First-principles data

r²SCAN-D4//ωB97X-D3(BJ) predicts that the gas-phase dissociative electron attachment e⁻ + InMe(OEt) → InMe⁻ + OEt (remark: not checked against measurements; a structure keeps a stray imaginary mode) has a thermochemical threshold energy at 0 K of 1.58 eV.
B2GP-PLYP-D3(BJ)//ωB97X-D3(BJ) gives gas-phase negative ion formation via e⁻ + NbI₅ → NbI₄⁻ + I (remark: not checked against measurements) a thermochemical threshold energy at 0 K of -0.98 eV.
B2GP-PLYP-D3(BJ)//ωB97X-D3(BJ) gives the gas-phase dissociative electron attachment e⁻ + Cu(acac)(N2) → Cu(acac)⁻ + N2 (acac: acetylacetonato) (remark: not checked against measurements) a thermochemical threshold energy at 0 K of 0.57 eV.
r²SCAN-D4//ωB97X-D3(BJ) gives the gas-phase dissociative ionization e⁻ + GeH2(C2H4) → GeH(C2H4)⁺ + H + 2 e⁻ (remark: not checked against measurements) a thermochemical threshold energy at 0 K of 9.91 eV.